Calculated properties

Formula  System  Theory  Remark  Result
aminated m-HfO2(001) with 3.8 bridging NH2/nm² and 3.8 bridging OH/nm²  surface N atom (bonded to 2 H and 2 Hf, and to Hf of the adsorbate; level with the adsorbate-free surface's top heavy atom) beside intact adsorbed Hf(NMe2)4, adsorption density 0.95 nm⁻²  r2SCAN ΔSCF on r2SCAN+rVV10 geometries  its lab check passed, but had no case like this; the surface is metastable, as it has a lower form; at best metastable, as a reacted form is lower  N 1s BE (vs. E_vac of the adsorbate-free surface, one-point calibration to experiment) 402.31 eV
zincblende zinc sulfide  (H_i + Al_Zn) complex, minimum-energy configuration at every charge state  HSE06  the pair may not be bound; not checked against measurements  (2+/0) defect level above the top of the valence band 1.44 eV; pressure derivative of the (+2/0) level position above the valence-band maximum -56 meV/GPa; pressure dependence of the (+2/0) level depth below EC, d(EC − ET)/dP 119 meV/GPa
amorphous In-Ga-O with In:Ga = 3:1  H on metal at an O vacancy holding two H (charge 0)  LAK on r2SCAN geometries  such values missed their lab check, which had only other elements; a learned potential made the glass  mean abs(C_Q) for ²H over 16 sites 0.072 MHz; ²H quadrupole coupling e²qQ/h (C_Q), smallest magnitude among 16 sites 0.033 MHz; ²H C_Q magnitude (max. of 16 sites) 0.110 MHz; site-to-site variation in the absolute ²H quadrupole coupling constant C_Q (1σ, 16 sites) 0.022 MHz; mean magnitude of the nuclear quadrupole coupling constant C_Q of ²H over the 6 sites bonded to 2 In 0.060 MHz; mean abs(C_Q) of ²H over 7 sites coordinated by 1 In and 1 Ga 0.085 MHz
amorphous In-Ga-O with In:Ga = 2:1  O atom (bonded to 2 In and 2 Ga; 2.54 Å from the defect) at an O vacancy holding one H (charge -1; as H on metal; the missing O was bonded to 2 In and 2 Ga; nearest metals In at 1.6 Å, In at 2.0 Å, Ga at 2.2 Å, Ga at 3.0 Å and Ga at 3.3 Å)  LAK on r2SCAN geometries  such values missed their lab check; a learned potential made the glass; it may ionize in a larger cell; metals trap two of the electrons, and in HSE06 such forms are almost never as stable as charge +1; includes a lasting rearrangement of the glass  NQCC C_Q for ¹⁷O 1.19 MHz
aqueous [Fe(CH2N5)(OH)(H2O)4]  octahedral, quintet, ligand bound by 1 ring N; ligand, in any protonation state: 5-aminotetrazolate  ωB97M-V/SMD//B3LYP-D4 with no outer waters  -  ε_HOMO -8.168 eV; lowest unoccupied MO energy (orbital may be spatially diffuse) 0.606 eV; ΔE_solv (continuum model) -183.8 kJ mol⁻¹; μ 9.87 D
amorphous mixed oxide of indium, gallium and zinc in the atomic proportions 3:1:1  O atom (bonded to 2 In, 1 Ga and 1 Zn; to 2 In and 1 Ga without the defect; 3.36 Å from the defect) at an O vacancy (charge +2; the missing O was bonded to 3 In; nearest metals In at 2.4 Å, In at 2.5 Å, In at 3.0 Å, Zn at 3.1 Å and In at 3.2 Å)  r²SCAN  such values missed their lab check; a learned potential made the glass  NQCC C_Q for ¹⁷O 4.35 MHz; asymmetry parameter of the nuclear quadrupole interaction 0.09
interstitial Zn in amorphous W39Si23N38  starting positions at the largest voids, after relaxation, mean over sites  PBEsol on r2SCAN geometries  the same calculation in r2SCAN missed its lab check; a learned potential made the glass; an estimate, as the glass settled further at some sites; the glass settled further at some sites; single hops understate the barrier to diffusion  solution energy at the transition state of the lowest-barrier hop (bulk Zn reference) 1.43 eV
the gas-phase abstraction Co(EtCp)2 + OH → Co(cyclo[C(CH2CH2)CHCHCHCH])(EtCp) + H2O  -  ωB97X-D3(BJ)  a species has a lower, rearranged form  q_Hirshfeld(Co) in product 1 0.11 e
gas-phase formation of AlClI2 and CH4 from Al(CH3)ClI and HI by protonolysis  -  CCSD(T)//ωB97X-D3(BJ)  -  298 K reaction enthalpy -132.2 kJ mol⁻¹
gas-phase silylation reaction WO2Cl2 + Si2Cl6 → WO2(SiCl3)Cl + SiCl4  -  PW6B95-D3(BJ)//ωB97X-D3(BJ)  not checked against measurements  ΔH‡(298 K) relative to separated reactants on the singlet surface 205.9 kJ mol⁻¹
gas-phase ligand exchange WOF4 + (CH3)2NNH2 → WO(CH3N(CH3)NH)F3 + HF  -  ωB97X-D3(BJ)  -  molar reaction entropy ΔrS at T = 298 K and p = 1 bar -34.4 J/(mol K); zero-point vibrational energy contribution to the heat of reaction -5.8 kJ mol⁻¹
N vacancy near the SiO2/Al0.25Ga0.75N interface, polar faces of Al0.25Ga0.75N  5.8 Å into the Al0.25Ga0.75N from interface 2 (N-face (000-1) Al0.25Ga0.75N against SiO2), site bonded to 2 Al + 2 Ga  HSE06  one site in one model; includes a wider rearrangement of the stack; this method missed its lab check  spacing of the (q/q−1) and (q+1/q) charge transition levels, U_eff = ε(q/q−1) − ε(q+1/q), at q = +1 2.62 eV; spacing of the (q/q−1) and (q+1/q) charge transition levels, U_eff = ε(q/q−1) − ε(q+1/q), at q = 0 0.15 eV